{"compound": "C11H16N4O2S", "space_group": "#2", "method": "r²SCAN+rVV10", "mean net atomic charge of C from Bader analysis [e]": 0.24, "mean net atomic charge of H from Bader analysis [e]": 0.18, "mean net atomic charge of O from Bader analysis [e]": -1.22, "mean net atomic charge of N from Bader analysis [e]": -0.81, "mean net atomic charge of S from Bader analysis [e]": 0.21}
{"compound": "PaCu2Sn", "space_group": "P63/mmc", "method": "DFT-r2SCAN", "mean net atomic charge of Pa from Bader analysis [e]": 1.56, "mean net atomic charge of Cu from Bader analysis [e]": -0.56, "mean net atomic charge of Sn from Bader analysis [e]": -0.45}
{"compound": "Ga4Zn2Ag2Mg3", "space_group": "#164", "method": "DFT-r2SCAN", "mean net atomic charge of Mg from Bader analysis [e]": 1.57, "mean net atomic charge of Ag from Bader analysis [e]": -0.93, "mean net atomic charge of Zn from Bader analysis [e]": -0.65, "mean net atomic charge of Ga from Bader analysis [e]": -0.38}
{"compound": "BaAg2Cs2Cl6", "space_group": "#12", "method": "r²SCAN+rVV10", "mean net atomic charge of Cs from Bader analysis [e]": 0.88, "mean net atomic charge of Ag from Bader analysis [e]": 0.55, "mean net atomic charge of Ba from Bader analysis [e]": 1.60, "mean net atomic charge of Cl from Bader analysis [e]": -0.74}
{"compound": "Ir2Sc7Te2", "space_group": "#44", "method": "DFT-r2SCAN", "mean net atomic charge of Sc from Bader analysis [e]": 1.41, "mean net atomic charge of Ir from Bader analysis [e]": -3.29, "mean net atomic charge of Te from Bader analysis [e]": -1.63}
{"compound": "SrMgPd", "space_group": "Pnma", "method": "DFT-r2SCAN", "mean net atomic charge of Sr from Bader analysis [e]": 1.27, "mean net atomic charge of Mg from Bader analysis [e]": 1.23, "mean net atomic charge of Pd from Bader analysis [e]": -2.49}
{"compound": "Sc2MgHfN", "space_group": "P4/mmm", "method": "DFT-r2SCAN", "mean net atomic charge of Sc from Bader analysis [e]": 1.17, "mean net atomic charge of Mg from Bader analysis [e]": 0.96, "mean net atomic charge of Hf from Bader analysis [e]": -1.16, "mean net atomic charge of N from Bader analysis [e]": -2.14}
{"compound": "SnRhCoSc", "space_group": "#216", "method": "DFT-r2SCAN", "mean net atomic charge of Sc from Bader analysis [e]": 1.54, "mean net atomic charge of Co from Bader analysis [e]": -0.34, "mean net atomic charge of Rh from Bader analysis [e]": -1.27, "mean net atomic charge of Sn from Bader analysis [e]": 0.07}
{"compound": "Fe3O16P2", "space_group": "#2", "method": "r²SCAN+U+rVV10", "mean net atomic charge of Fe from Bader analysis [e]": 1.71, "mean net atomic charge of P from Bader analysis [e]": 3.86, "mean net atomic charge of O from Bader analysis [e]": -0.80}
{"compound": "CoRh2", "space_group": "P-3m1", "method": "DFT-r2SCAN", "mean net atomic charge of Co from Bader analysis [e]": 0.16, "mean net atomic charge of Rh from Bader analysis [e]": -0.08}
{"compound": "K2FeC2O6", "space_group": "#12", "method": "r²SCAN+U", "mean net atomic charge of K from Bader analysis [e]": 0.87, "mean net atomic charge of Fe from Bader analysis [e]": 1.58, "mean net atomic charge of C from Bader analysis [e]": 2.35, "mean net atomic charge of O from Bader analysis [e]": -1.33}
{"compound": "PuCdMg2O6", "space_group": "#146", "method": "r²SCAN+U", "mean net atomic charge of Mg from Bader analysis [e]": 1.76, "mean net atomic charge of Cd from Bader analysis [e]": 1.35, "mean net atomic charge of Pu from Bader analysis [e]": 2.65, "mean net atomic charge of O from Bader analysis [e]": -1.25}
{"compound": "Zr2Zn2Sn", "space_group": "Cmmm", "method": "DFT-r2SCAN", "mean net atomic charge of Zr from Bader analysis [e]": 1.16, "mean net atomic charge of Zn from Bader analysis [e]": -0.70, "mean net atomic charge of Sn from Bader analysis [e]": -0.93}
{"compound": "AuSbAs", "space_group": "#198", "method": "DFT-r2SCAN", "mean net atomic charge of Au from Bader analysis [e]": -0.46, "mean net atomic charge of Sb from Bader analysis [e]": 0.54, "mean net atomic charge of As from Bader analysis [e]": -0.08}
{"compound": "Rh3Er2Ge5", "space_group": "#15", "method": "DFT-r2SCAN", "mean net atomic charge of Er from Bader analysis [e]": 1.68, "mean net atomic charge of Rh from Bader analysis [e]": -0.87, "mean net atomic charge of Ge from Bader analysis [e]": -0.15}
{"compound": "RhLa2S", "space_group": "#63", "method": "r²SCAN+rVV10", "mean net atomic charge of La from Bader analysis [e]": 1.46, "mean net atomic charge of Rh from Bader analysis [e]": -1.41, "mean net atomic charge of S from Bader analysis [e]": -1.51}
{"compound": "Mg4PdAl", "space_group": "I422", "method": "DFT-r2SCAN", "mean net atomic charge of Mg from Bader analysis [e]": 1.22, "mean net atomic charge of Pd from Bader analysis [e]": -3.36, "mean net atomic charge of Al from Bader analysis [e]": -1.52}
{"compound": "Sr2CaPt7B2", "space_group": "R-3m", "method": "DFT-r2SCAN", "mean net atomic charge of Sr from Bader analysis [e]": 1.37, "mean net atomic charge of Ca from Bader analysis [e]": 1.45, "mean net atomic charge of Pt from Bader analysis [e]": -0.70, "mean net atomic charge of B from Bader analysis [e]": 0.36}
{"compound": "GaNi2O4", "space_group": "#227", "method": "r²SCAN+U", "mean net atomic charge of Ni from Bader analysis [e]": 1.40, "mean net atomic charge of Ga from Bader analysis [e]": 1.91, "mean net atomic charge of O from Bader analysis [e]": -1.18}
{"compound": "Ga2Cu2ZrHf", "space_group": "#187", "method": "DFT-r2SCAN", "mean net atomic charge of Hf from Bader analysis [e]": 1.51, "mean net atomic charge of Zr from Bader analysis [e]": 1.55, "mean net atomic charge of Cu from Bader analysis [e]": -0.81, "mean net atomic charge of Ga from Bader analysis [e]": -0.72}
{"compound": "PtRb2I4Br2", "space_group": "#139", "method": "r²SCAN+rVV10", "mean net atomic charge of Rb from Bader analysis [e]": 0.85, "mean net atomic charge of Pt from Bader analysis [e]": 0.32, "mean net atomic charge of I from Bader analysis [e]": -0.29, "mean net atomic charge of Br from Bader analysis [e]": -0.43}
{"compound": "SrIr4In2Ge4", "space_group": "I-42m", "method": "DFT-r2SCAN", "mean net atomic charge of Sr from Bader analysis [e]": 1.42, "mean net atomic charge of Ir from Bader analysis [e]": -1.02, "mean net atomic charge of In from Bader analysis [e]": 0.67, "mean net atomic charge of Ge from Bader analysis [e]": 0.33}
{"compound": "double perovskite TmSr2SbO6", "method": "DFT-r2SCAN", "mean net atomic charge of Sr from Bader analysis [e]": 1.62, "mean net atomic charge of Tm from Bader analysis [e]": 2.18, "mean net atomic charge of Sb from Bader analysis [e]": 3.06, "mean net atomic charge of O from Bader analysis [e]": -1.41}
{"compound": "CoPaLi2H8", "space_group": "#10", "method": "DFT-r2SCAN", "mean net atomic charge of Li from Bader analysis [e]": 0.87, "mean net atomic charge of Pa from Bader analysis [e]": 2.14, "mean net atomic charge of Co from Bader analysis [e]": 0.28, "mean net atomic charge of H from Bader analysis [e]": -0.52}
{"compound": "HfSc2N3", "space_group": "#164", "method": "DFT-r2SCAN", "mean net atomic charge of Sc from Bader analysis [e]": 1.82, "mean net atomic charge of Hf from Bader analysis [e]": 2.18, "mean net atomic charge of N from Bader analysis [e]": -1.94}
{"compound": "Fe2Si2O7", "space_group": "#14", "method": "r²SCAN+U", "mean net atomic charge of Fe from Bader analysis [e]": 1.93, "mean net atomic charge of Si from Bader analysis [e]": 3.33, "mean net atomic charge of O from Bader analysis [e]": -1.50}
{"compound": "HfBaGeO5", "space_group": "#15", "method": "DFT-r2SCAN", "mean net atomic charge of Ba from Bader analysis [e]": 1.62, "mean net atomic charge of Hf from Bader analysis [e]": 2.74, "mean net atomic charge of Ge from Bader analysis [e]": 2.45, "mean net atomic charge of O from Bader analysis [e]": -1.36}
{"compound": "AlAgCa4", "space_group": "#123", "method": "DFT-r2SCAN", "mean net atomic charge of Ca from Bader analysis [e]": 1.14, "mean net atomic charge of Ag from Bader analysis [e]": -2.43, "mean net atomic charge of Al from Bader analysis [e]": -2.15}
{"compound": "Li3ZnCO7P", "space_group": "#4", "method": "DFT-r2SCAN", "mean net atomic charge of Li from Bader analysis [e]": 0.91, "mean net atomic charge of Zn from Bader analysis [e]": 1.41, "mean net atomic charge of C from Bader analysis [e]": 2.36, "mean net atomic charge of P from Bader analysis [e]": 3.87, "mean net atomic charge of O from Bader analysis [e]": -1.48}
{"compound": "ZnZr6Mg", "space_group": "#123", "method": "DFT-r2SCAN", "mean net atomic charge of Mg from Bader analysis [e]": 1.42, "mean net atomic charge of Zr from Bader analysis [e]": -0.01, "mean net atomic charge of Zn from Bader analysis [e]": -1.35}
{"compound": "In8NiY2", "space_group": "#123", "method": "DFT-r2SCAN", "mean net atomic charge of Y from Bader analysis [e]": 1.46, "mean net atomic charge of Ni from Bader analysis [e]": -0.51, "mean net atomic charge of In from Bader analysis [e]": -0.30}
{"compound": "YTlSiS4", "space_group": "#19", "method": "r²SCAN+rVV10", "mean net atomic charge of Tl from Bader analysis [e]": 0.71, "mean net atomic charge of Y from Bader analysis [e]": 2.05, "mean net atomic charge of Si from Bader analysis [e]": 2.71, "mean net atomic charge of S from Bader analysis [e]": -1.37}